Computed values

- Y3Si6N11 (P4bm), (1 1 0) face: HSE06, as a correction to r2SCAN+rVV10 (remark: a learned potential puts a cut that couldn't be used 0.46 J/m² lower) ionisation energy by HSE06 at the most stable face 4.28 eV, electron affinity by HSE06 -0.02 eV
- copper gallium tin sulfide CuGaSnS4 (Imma), (1 1 0) face: HSE06, as a correction to r2SCAN+rVV10 ionisation energy by HSE06 at the most stable face 6.24 eV, electron affinity by HSE06 4.66 eV
- Sr6La2Al5Ta3O24 (R-3m), (10-11) face: HSE06, as a correction to r2SCAN (remark: from the mean of two faces 1.7 eV apart) ionisation energy by HSE06 at the most stable face 5.62 eV, electron affinity by HSE06 0.53 eV
- BGGS (P1), (2 1 -3) face: HSE06, as a correction to r2SCAN+rVV10 (remark: from the mean of two faces 0.3 eV apart; a learned potential puts a cut that couldn't be used 0.18 J/m² lower) ionisation energy by HSE06 at the most stable face 7.05 eV, electron affinity by HSE06 3.28 eV
- lead copper oxide PbCu2O2 (C2/c), (1 1 1) face: HSE06, as a correction to r2SCAN+rVV10 (remark: about 0.4 eV less on a face of like energy) ionisation energy by HSE06 at the most stable face 5.16 eV, electron affinity by HSE06 3.67 eV
- indium gallium telluride InGaTe3 (Cc), (0 1 0) face: HSE06, as a correction to r2SCAN+rVV10 ionisation energy by HSE06 at the most stable face 5.00 eV, electron affinity by HSE06 3.70 eV
- CuInTeS (Cc), (0 1 0) face: HSE06, as a correction to r2SCAN+rVV10 ionisation energy by HSE06 at the most stable face 5.40 eV, electron affinity by HSE06 4.13 eV
- ordered CdTe0.25S0.75 (R3m), (11-20) face: HSE06, as a correction to r2SCAN+rVV10 ionisation energy by HSE06 at the most stable face 5.24 eV, electron affinity by HSE06 4.53 eV
- Mg2CdS3 (Fdd2), (010) surface: HSE06, as a correction to r2SCAN+rVV10 ionisation energy by HSE06 at the most stable face 7.10 eV, electron affinity by HSE06 3.48 eV
- silver mercury tin selenide Ag4Hg3Sn2Se9 (P1), (1 0 -1) face: HSE06, as a correction to r2SCAN+rVV10 ionisation energy by HSE06 at the most stable face 5.57 eV, electron affinity by HSE06 4.71 eV
- scandium indium sulfide ScInS3 (I4_1/amd), (0 0 1) face: HSE06, as a correction to r2SCAN+rVV10 ionisation energy by HSE06 at the most stable face 6.59 eV, electron affinity by HSE06 4.10 eV
- Mg2Te3O8 (C2/c), (1 1 0) face: HSE06, as a correction to r2SCAN+rVV10 (remark: about 0.4 eV less on a face of like energy) ionisation energy by HSE06 at the most stable face 6.93 eV, electron affinity by HSE06 2.20 eV